First-principles data

When Ce2N2Cl5 (space group Cmmm) is calculated with DFT-PBEsol, the ρ<sub>calc</sub> is 3.454 g/cm3, the mean nearest-neighbour (NN) spacing is 2.433 Å, the unit-cell edge length a is 8.332 Å, the b is 13.78 Å, the length of lattice vector c is 4.067 Å and the N-site bond length averaged over the 2 nearest neighbours is 2.034 Å.

When ordered ScTe<sub>0.5</sub>Se<sub>0.5</sub> (space group Cm) is calculated with DFT-r2SCAN, the ρ<sub>calc</sub> is 5.303 g/cm3, the mean nearest-neighbour (NN) spacing is 2.780 Å, the unit-cell edge length a is 13.54 Å, the b is 7.807 Å, the length of lattice vector c is 8.345 Å and the conventional unit cell angle β is 122.6 degrees.

When ordered Ga<sub>0.5</sub>Al<sub>0.5</sub>BAs<sub>2</sub> (space group Ima2) is calculated with DFT-HSE06, the ρ<sub>calc</sub> is 4.798 g/cm3, the mean nearest-neighbour (NN) spacing is 2.186 Å, the unit-cell edge length a is 7.405 Å, the b is 7.488 Å and the length of lattice vector c is 10.44 Å.

We ran DFT-PBEsol on Nb6IrCo (space group I4/mmm) and found that its ρ<sub>calc</sub> is 10.36 g/cm3, its mean nearest-neighbour (NN) spacing is 2.746 Å, its unit-cell edge length a is 4.555 Å, its length of lattice vector c is 12.49 Å and its first-shell ⟨d⟩ at the Nb site is 2.910 Å.